First-principles data

| Formula | Symmetry | Case | Method | Remark | Result |
|---|---|---|---|---|---|
| all-amorphous HfO2-on-InGaZnO4 stack | - | O atom (bonded to 3 Ga at 1.87 to 1.92 Å; 3.0 Å from the defect's centre; 4.6 Å into the amorphous InGaZnO4 from the interface) at an O vacancy (charge +2; 6.5 Å into the amorphous InGaZnO4 from the interface) in a stack | r2SCAN ΔSCF on HSE06 geometries | atoms' shifts narrowly missed their lab check; one small model of the interface | core-level O 1s binding-energy shift (relative to the mean line inside the amorphous InGaZnO4 without the defect) 1.32 eV |
| ferroelectric orthorhombic HfO2 | - | N replacing O neighboring a vacancy on the O sublattice, charge 0, spin 1/2, on the O site with 3 Hf at a mean 2.10 Å and the O site with 4 Hf at a mean 2.18 Å, about C1 symmetry, nucleus: N with 4 Hf at 2.07 to 2.21 Å, part of the defect, 4.47 Å from the atom with the most spin | DD-PBE0 on HSE06 geometries | the electron may be partly the host's own; the sign means little, as η is near 1 | quadrupole coupling eQVzz/h of ¹⁴N -0.75 MHz |
| wurtzite AlN | P63mc | Zn on Al's site, charge -1, no free-carrier scattering, averaged over directions | PBEsol (partly with r2SCAN force constants) + T-matrix and Boltzmann transport | the same calculation in r2SCAN missed its lab check on dopants that give free carriers; the defect's scattering is probably a little low | threshold defect concentration (lowering the lattice thermal conductivity at 300 K by 10%) 5.2e+18 cm⁻³; threshold defect concentration (lowering the lattice thermal conductivity at 300 K by 50%) 9.1e+19 cm⁻³ |
| CH2C(O)CHC(CH2)O* + O* -> CH2C(O)CHC(CH)O* + OH* on Mo (111) | - | - | harmonic transition-state theory on optB88-vdW//rev-vdW-DF2 | the same calculation in rev-vdW-DF2 missed its lab check on barriers | log10 of the forward rate constant in s⁻¹ (200 °C, per site at unit coverages) -0.5; log10 of the forward rate constant in s⁻¹ (300 °C, per site at unit coverages) 1.9; log10 of the forward rate constant in s⁻¹ (400 °C, per site at unit coverages) 3.6; log10 of the backward rate constant in s⁻¹ (300 °C, per site at unit coverages) 7.1 |